Simulation summary

Task: estimate the GW (G0W0 from PBE) result for 1T-HfS2 (space group P-3m1) (+1% biaxial strain in the (0001) plane).
Answer: computed band gap 1.94 eV
When unstrained HfS2 (P-3m1) is measured, the band gap is 1.9 eV.

Task: estimate the r2SCAN+rVV10 result for B1 Ga1 N1 Sb1 (space group R3m, #160).
Answer: density of states within about 0.2 eV of the Fermi level 0.200 states/eV per atom

Q: What does PET-OMAD-S (machine-learned potential) give for w-BN (space group P63mc) (-1.6% biaxial strain in the (11-20) plane)?
A: The energy relative to the unstrained cell is 9.555 meV/atom and the mean in-plane stress, positive in tension is -16.73 GPa.

Q: What does PBE give for ZrTiCr<sub>2</sub>Fe<sub>2</sub> intermetallic (space group Amm2, #38) (-3% biaxial strain in the (010) plane)?
A: The net moment is 0.24 μB per atom.

Q: What does PET-OMat-S (machine-learned potential) give for As1 Ga1 In1 P1 (space group Pmm2, #25)?
A: The bulk modulus is 59 GPa.

Task: estimate the PET-MAD-S 1.6 (machine-learned potential) result for Ga2Al2NP3 (space group Cm).
Answer: longitudinal speed of sound in a polycrystal 7.149 km/s, transverse speed of sound in a polycrystal 4.174 km/s and elastic Debye temperature 530.7 K

Task: estimate the PET-OMAD-S (machine-learned potential) result for tetragonal perovskite PTO (-1.5% uniaxial strain along [100]).
Answer: energy relative to the unstrained cell 1.212 meV/atom and uniaxial stress, positive in tension -1.807 GPa

Task: estimate the SevenNet-l3i5 (machine-learned potential) result for InGa3Al2N6 (space group Pm) (+2% uniaxial strain along [010]).
Answer: volume 12.1 Å³ per atom